DFT results

formula	case	functional	remark	result
entrance-channel complex of the gas-phase Al(CH3)2Cl + SiH2I2 → Al(CH3)2I + SiH2ClI exchange reaction	in the singlet electronic state	ωB97M-V//ωB97X-D3(BJ)	not checked against measurements	ΔH_298 with respect to the isolated reactants -31.9 kJ/mol
Mg/Ta co-substituted wurtzite GaN with cation-site fractions of 16.7% Mg and 8.33% Ta	zero stress, single Ga36Mg8Ta4N48 SQS, homogeneous polarization switching via the nonpolar h-BN-like phase	DFT (PBEsol)	the same calculation in r2SCAN+rVV10 missed its lab check; real films switch at far lower fields	ideal coercive field from the steepest point of the switching energy profile, forward 30.5 MV/cm; homogeneous-switching coercive field from the path's steepest slope, backward 29.1 MV/cm